Within r2SCAN+rVV10, a surface Ru atom (bonded to H and 9 Ru, and to C of the adsorbate; level with the adsorbate-free surface's top heavy atom; one of 3 alike) beside intact adsorbed (benzene)(1,3-cyclohexadiene)ruthenium on bare Ru(0001) surface (coverage = 0.99/nm2) (remark: partly dissociated, with a bond stretched by over 18%; at best metastable, as a reacted form is lower) is found to have a bond length Ru-H of 1.92 Å, a shortest bond length Ru-Ru of 2.58 Å, a longest bond length Ru-Ru of 2.74 Å and a bond length Ru-C (to the adsorbate) of 2.30 Å.
A surface Ru atom (bonded to H, 6 Al and 4 Ru, and to C and N of the adsorbate; 0.2 Å above the adsorbate-free surface's top heavy atom) beside reacted Ta(NMe2)5 (split into C8H24N4Ta (on Al and Ru), C2H5N (on Al and Ru) and H (on Ru)) on bare RuAl(110) (coverage 1.00 per nm²) was studied in r2SCAN+rVV10 (remark: other products may be lower), where its bond length Ru-H equals 1.66 Å, its shortest bond length Ru-Al equals 2.54 Å, its longest bond length Ru-Al equals 2.71 Å, its shortest bond length Ru-Ru equals 2.95 Å, its longest bond length Ru-Ru equals 3.14 Å and its bond length Ru-C (to the adsorbate) equals 2.12 Å.